When P21/m HfTe3(001) on R-3c InF3(01-12) is calculated with r2SCAN+rVV10 (remark: this method failed a lab check: work of separation), the work of separation is 0.229 J/m².
When the (101) surface plane of TiRhAs (Pnma) is calculated with r2SCAN, the work function is 3.93 eV.